{"compound": "E-phase TiNiSi(0 1 0) surface", "system": "film thickness 3.6 Å", "method": "PBEsol", "E_surf [J/m²]": 2.5}
{"compound": "VCoNiSi3(11-20) surface", "space_group": "R3m, no. 160", "system": "film thickness 7.6 Å", "method": "PBEsol", "E_surf [J/m²]": 2.3}